Crystal & Space group & Theory & Result \\
\hline
Zn$_{7}$STe$_{6}$ & #166 & PET-OMAD-S (machine-learned potential) & K$_{0}$ 64 GPa \\
CdCuAs & #109 & r2SCAN meta-GGA & mean atomic volume 19.1 Å³ per atom \\
CSe$_{2}$ & #205 & mBJ & computed E$_{g}$ 2.78 eV \\
Ag$_{5}$Al$_{4}$ & #71 & DFT (PBEsol) & mean atomic volume 16.1 Å³ per atom \\